Simulation summary

When hexagonal FeTe (space group P6$_{3}$/mmc, #194) is calculated with r²SCAN, the net moment is 1.08 μB/atom. When Al1 As1 Ga3 P2 Sb1 (space group Cm, #8) ((3,3) superlattice) is calculated with PW91 (remark: doubtful: it includes the strain energy of another functional's geometry), the energy of formation is -0.32 eV/atom. We ran PBE+U on Ba1 Mn2 O6 Sr1 (space group P-6m2, #187) ((1,1) superlattice) and found that its largest spin moment on one atom is 3.003 μB. We ran rVV10 on a sheet of SnSb2Te4 (two layers, turned 180°, Te over a deeper Te) and found that its lattice constant a is 4.410 Å, its mean distance to the nearest neighbour is 3.115 Å, its height between the outermost atoms is 25.51 Å and its spacing of the two layers' centres is 14.23 Å. We ran SCAN on CaPbSn2F4I4 (space group P4mm) (1 + 1 superlattice) and found that its mean electron mass is 0.41 m_e. When Sn2Si2CGe3 (space group Pmm2) is calculated with LDA (remark: doubtful: it includes the strain energy of another functional's geometry), the energy of formation is 0.26 eV/atom. When Ag1 Cu1 Sn1 (space group I4/mmm, #139) is calculated with LDA, the density of states within about 0.4 eV of the Fermi level is 0.336 states/eV per atom. We ran MACE-MPA-0+D3(BJ) (machine-learned potential) on Cd2 Mg1 Se4 Zn1 (space group Pm, #6) ((1,1) superlattice) and found that its energy of formation is -0.76 eV/atom. When Br1 Cl1 Pd1 (space group P3m1, #156) ((3,3) superlattice) is calculated with vdW-DF-cx, the theoretical band gap is 0.00 eV. When Ce1 Cu1 P2 Zn1 (space group P3m1, #156) is calculated with LDA (remark: doubtful: it includes the strain energy of another functional's geometry), the energy of formation is -0.70 eV/atom. We ran RPBE+D3 on a nanosheet of Ga1 In1 S1 Se1 (bilayer, parallel stacking, Se over In) (remark: doubtful) and found that its electron affinity is 4.98 eV. We ran PET-MAD-S 1.6 (machine-learned potential) on Ba1 O6 Sr1 Ti2 (space group P4mm, #99) ((1,1) superlattice) and found that its volume is 12.4 Å³/atom. We ran revPBE on Cd1 Mg1 S1 Se1 (space group I2$_{1}$2$_{1}$2$_{1}$, #24) ((1,1) superlattice) and found that its energy of formation is -1.02 eV/atom. We ran CHGNet 0.3.0 (machine-learned potential) on V2TaNbO8 (space group P-4m2) (1 + 1 superlattice) and found that its volume is 12.8 Å³/atom. We ran PBEsol on Co4 Sn2 Ti1 V1 (space group P4/mmm, #123) ((1,1) superlattice) and found that its largest spin moment on one atom is 1.004 μB. When Ba1 O6 Sr1 Zr2 (space group Fm-3m, #225) is calculated with PBEsol (remark: doubtful), the hole mass (harmonic mean over directions) is 1.196 m_e. When ordered Mo$_{0.5}$W$_{0.5}$O$_{3}$ (space group Fm-3m, #225) ((1,1) superlattice) is calculated with GW (G0W0@PBE), the theoretical band gap is 0.53 eV. We ran PBE+D3(BJ)+SOC on a sheet of Sb2Te3 (two layers, turned 180°, Te over Te) and found that its electron affinity is 4.38 eV. When a nanosheet of ordered AlSe$_{0.5}$S$_{0.5}$ (untwisted bilayer, Se facing a hollow of the other layer) is calculated with HSEsol, the theoretical band gap is 2.38 eV. When Co1 Cu2 Ni4 Pt1 (space group P3m1, #156) ((2,2) superlattice) is calculated with PBEsol, the energy of formation is 0.07 eV/atom. We ran PBE on Cd2 Pb2 S1 Se1 Te2 (space group Pm, #6) ((1,1) superlattice) (remark: doubtful) and found that its mean electron mass is 0.22 m_e. When Cd1 Hg1 S1 Te1 (space group Pmm2, #25) is calculated with PBEsol, the energy of formation is -0.29 eV/atom. We ran PBE on ScGaAlBP4 (space group P1) (2 + 2 superlattice) and found that its mean distance from Sc to its 4 nearest neighbours is 2.549 Å. We ran MACE-MPA-0 (machine-learned potential) on Fe2PdPtNi4 (space group Pmm2) (1 + 1 superlattice) and found that its shear modulus (Hill average) is 90.69 GPa, its Young's modulus (Hill average) is 236.3 GPa, its highest zone-centre vibration of the computed cell is 246.9 cm⁻¹, its Poisson's ratio (Hill average) is 0.303, its longitudinal speed of sound in a polycrystal is 5.453 km/s and its transverse speed of sound in a polycrystal is 2.901 km/s. When Au4 Cs1 K1 Na2 (space group Pmmm, #47) ((2,2) superlattice) is calculated with PBE, the volume is 28.9 Å³/atom. When C2 Nb1 Zr1 (space group P4/mmm, #123) is calculated with TPSS, the density of states within about 0.4 eV of the Fermi level is 0.312 states/eV per atom. We ran EAM (force field) on Al1 Ti1 W4 (space group Cmme, #67) ((2,2) superlattice) and found that its bulk modulus is 176 GPa. We ran PBE on K2 Nb1 O6 Ta1 (space group Pmm2, #25) ((2,2) superlattice) and found that its mean distance from Ta to its 6 nearest neighbours is 2.027 Å. We ran PBEsol on Cd1 Cl1 H1 O1 (space group P6$_{3}$mc, #186) and found that its energy of formation is -1.16 eV/atom. In experiments on it, the formation enthalpy is -119 kcal/mol (298 K). When Li2 Nb1 O7 Sr1 Ta1 (space group I4mm, #107) ((1,1) superlattice) is calculated with LDA, the volume is 11.5 Å³/atom. We ran PBE on ScAu3 (space group P63/mmc) and found that its energy of formation is -0.60 eV/atom. When cubic LaGaO$_{3}$ is calculated with PBEsol, the mean electron mass is 0.56 m_e.